Calculated properties

With SOGGA11, we obtain for AgCoI<sub>4</sub> (space group C2) a net magnetization of 0.00 μ_B/atom.

With SOGGA, we obtain for F<sub>8</sub>NiSn<sub>2</sub>Sr (space group P2/m) (cell parameters taken from SrCo<sub>2</sub>NiF<sub>8</sub>) a net magnetization of 0.17 μ_B/atom.